Computed values

With HSE06@PBE, we obtain for a nanosheet of zinc dichloride (space group R-3m) (layer count 1) an electron affinity of 2.8 eV.